amorphous InGaZnO4 (a-InGaZnO4), Zn atom (bonded to 4 O; 2.56 Å from the defect) at interstitial H (charge +1; as a hydroxyl; nearest metals Zn at 2.3 Å, Zn at 2.6 Å, Zn at 2.6 Å, Zn at 2.7 Å and Ga at 2.8 Å); r2SCAN (remark: not checked against measurements; a learned potential made the glass; without the cell's charged background, about 0.2 eV higher per unit of positive charge; with the core hole its sign may differ); initial-state Zn 1s core-level binding energy shift relative to the Zn average in the defect-free film -0.02 eV; initial-state chemical shift of the Zn 1s XPS binding energy from the same atom's defect-free value -0.03 eV
SiH4 adsorbed on an amorphous Si2N2O surface terminated with 1.7 NH2, 3.4 OH and 3.4 NH groups per nm², adsorbed without dissociation, 0.85/nm²; r2SCAN+rVV10 (remark: one small patch, and a learned potential made the glass; the surface is metastable, as it has a lower form); energy cost of deforming the surface to its adsorbed geometry 0.00 eV; E_def(adsorbate) 0.00 eV; interaction energy between the deformed adsorbate and the deformed surface -0.30 eV; nonlocal correlation contribution to the adsorption energy (dispersion) -0.17 eV; zero-point vibrational energy difference upon adsorption 0.05 eV; highest harmonic vibrational frequency of the adsorbate 2258 cm^-1
F at O's lattice site in an m-HfO2(001) stack between TaC(001) electrodes, 2.1 Å from the terminating plane of the electrode at interface 1, local bonding 2 Hf + 1 Ta, density per area 7.5×10¹³ cm⁻²; r2SCAN (remark: one site in one model; only metastable here; not checked against measurements); formation energy with E_F at the electrode Fermi level, relative to F2 and O2 molecules 0.34 eV
perovskite phase of PbTiO3, (001) thin film at a biaxial misfit strain of 0%, Amm2 symmetry, a ≤ b in pseudocubic notation; LDA (remark: the same calculation in PBEsol on the r2SCAN+rVV10 structure missed its lab check); high-frequency dielectric constant along a 7.69; relative permittivity at optical frequencies for E ∥ b 7.69; ε_∞ along c 7.93
the gas-phase ion-pair formation e⁻ + C2F4 → C2F3⁺ + F⁻ + e⁻, parent molecule: tetrafluoroethylene; B2GP-PLYP-D3(BJ)//ωB97X-D3(BJ) (remark: not checked against measurements; a ground state's spin is unsure); E_th (thermochemical, 0 K) 11.95 eV
β-Si3N4 (space group #176), Si-site P next to Si-site P (P_Si–P_Si), charge -1, spin 1/2, about C1 symmetry, nucleus: P with 2 N at 1.73 to 1.76 Å, part of the defect and with the most spin; PBEsol on HSE06 geometries (remark: this charge is never the stable one); atomic spin population (Voronoi partitioning) 0.528 electrons
bare Ru(0001), bis(ethylcyclopentadienyl)ruthenium adsorbed on a full inhibitor layer of ethanethiol (bound by EtSH → C2H5S* + ½ H2; 6.3 per nm²), 1.57 nm² cell; r2SCAN+rVV10; closest-contact distance r_min from adsorbate H to inhibitor H 2.04 Å; z(Ru, precursor) − z(top heavy atom, undisturbed layer) 3.7 Å; total Bader charge of the adsorbed molecule 0.00 e
amorphous Al2O3 surface with an OH density of 7.2 nm⁻², reaction SiHCl3 → SiHCl2* + Cl*, supercell area of 1.11 nm²; ωB97M-V//r2SCAN+rVV10 (remark: r2SCAN+rVV10 missed its lab check on barriers; includes a surface proton's move; one patch of a glass that a learned potential made; other bonds change too; the slab has a lower form); reaction barrier from the adsorbed state 0.10 eV
the aqueous conversion of [Ta(C3H7NO2)(OH)5] (octahedral, singlet, ligand bound by 1 carboxyl O, protonated at amine N) to [Ta(C3H6NO2)(OH)4] (octahedral, singlet, ligand bound by 1 amine N and 1 carboxyl O), balanced by liquid water; ligand, in any protonation state: β-alaninate; r2SCAN-D4/SMD//B3LYP-D4 with no outer waters (remark: not checked against measurements); standard Gibbs energy change at 25 °C -3.9 kJ/mol
an isolated pair of neutral Br and Y atoms, lowest electronic state found, relative to the separate atoms; scalar-relativistic PBE0 (remark: not checked against measurements); interatomic potential at 2.2 Å -3.657 eV
wurtzite AlN with Sc on 16.7% of the cation sites, (0001) film at -2% biaxial strain, one quasi-random Al40Sc8N48 cell; r2SCAN+rVV10; average QTAIM atomic charge of Al 2.50 e; average QTAIM atomic charge of Sc 1.87 e; average QTAIM atomic charge of N -2.39 e
N2O on the (111) surface of copper; rev-vdW-DF2; ΔE_ZPE,ads 0.01 eV; net charge of the adsorbed species by Bader analysis -0.04 e; work function change upon adsorption at one adsorbate per 0.9 nm² -0.09 eV; highest harmonic wavenumber of the adsorbate 2251 cm^-1
gas-phase reaction Hdmap → CH3NCH2CH(CH3)OH + CH3, Hdmap: 1-dimethylamino-2-propanol; a collision-limit estimate on ωB97M-V//PBE0-D3(BJ) with Lindemann falloff (remark: not checked against measurements); log10 of an upper bound on the rate constant in s⁻¹ at 300 °C, in 100 Pa of N2 -10.0
amorphous SiO2, reaction Si-O + CH3OH → Si-OCH3 + H-O of one molecule with one Si-O bond, at one 1.62 Å bond picked for a low product, with the attacked Si bonded to 4 O, and the leaving O to 2 Si at an angle of 143° to the bond; PBE0-D3(BJ) on r2SCAN+rVV10 geometries (remark: barely checked against measurements; a learned potential made the glass; probably about 0.2 eV too low, to judge by coupled cluster on molecules); reaction barrier measured from the free molecule and the empty glass 0.66 eV; E_a (from the molecule's lowest state next to the bond) 1.05 eV
unpassivated W(110) surface, reaction TiCl4 → TiCl3* + Cl* (dissociative adsorption), surface supercell of 1.13 nm²; r2SCAN+rVV10 (remark: not checked against measurements; other bonds change too); reaction energy relative to the separated reactants -4.01 eV
gas-phase reaction SiHCl3 → SiCl3 + H; ωB97M(2)//PBE0-D3(BJ); ΔH_diss(298 K) of the bond 388.3 kJ/mol
surface-hydroxylated bixbyite-structured In2O3(111) bearing 3.4 bridge-bonded OH per nm², C atom (in C6H6N; bonded to H and 2 C; one of 5 alike) of the adsorbed product of the step OH* + aniline → NHPh* + H2O, adsorbed at an areal density of 0.56/nm²; PBEsol ΔSCF on r2SCAN+rVV10 geometries (remark: not checked against measurements; the product may have lower forms); core-level C 1s binding-energy shift (relative to C bonded to H and 2 C in gaseous aniline, 1.39 and 1.40 Å from its heavy neighbours) -1.37 eV
monoclinic HfO2 (space group #14), Hf-site Si (Si_Hf), total spin moment of 0 μB in the 0 charge state and 1 μB in the -1 charge state, with a metastable structure in the 0 charge state; HISS (remark: one vibration describes it poorly; from an extrapolated curve; such barriers missed their lab check, and real ones can be far lower); classical barrier for electron capture at charge state 0 (configuration-coordinate diagram) 0.45 eV; Marcus barrier for electron capture in charge state 0 0.17 eV
homogeneous gas reaction in which NbI5 and Si2H6 swap ligands to yield NbHI4 and SiH3SiH2I; PBE0-D3(BJ)//ωB97X-D3(BJ) (remark: not checked against measurements); molar reaction enthalpy Δ_rH at T = 298 K 2.3 kJ/mol
Ge(111):H, reaction SnCl4(g) + H* → SnCl3* + HCl(g) (exchange with a surface group; the two bonds swap partners) at a surface Ge atom, surface supercell of 1.25 nm²; r2SCAN+rVV10; zero-point vibrational contribution to the activation energy out of the adsorbed precursor state -0.11 eV; zero-point vibrational contribution to the energy of the activated complex, relative to the separated reactants -0.10 eV; zero-point vibrational contribution to ΔE_ads in the pre-reaction state 0.01 eV; ΔZPE of reaction (separated reactants → separated products) -0.04 eV
gas-phase ion-pair formation e⁻ + HfCp(NH2) → Hf(NH2)⁺ + Cp⁻ + e⁻; PBE0-D3(BJ)//ωB97X-D3(BJ) (remark: not checked against measurements); E_th (thermochemical, 0 K) 8.83 eV
otherwise saturated H/Si(001)-(2×1) surface, reaction SnCl2(g) → SnCl2* (addition to dangling bonds; the Sn atom bridges the two sites) at the two atoms of one dimer (bare Si and bare Si), simulation cell of area 2.36 nm²; RPBE//r2SCAN+rVV10 (remark: not checked against measurements); reaction energy relative to the separated reactants -0.68 eV
polar orthorhombic (Pca21) Hf0.5Zr0.5O2 with uncompensated vacancies on 1.56% of the O sites, (111) film at -2% biaxial strain, one quasi-random Hf16Zr16O63 cell, single domain, axis 1 the long one and 3 along the polarization as counted from fluorite; r2SCAN (remark: not checked against measurements); piezoelectric charge constant d33,f of a clamped film, perpendicular to the film plane -4.06 pm/V
gas-phase insertion SiH(N(CH3)2)3 + SiH2 → CH3N(CH3)Si(N(CH3)2)(SiH3)N(CH3)CH3; ωB97X-D3(BJ); entropy of reaction at 298 K and 1 bar -146.6 J/(mol K); ZPE contribution to the enthalpy of reaction 13.3 kJ/mol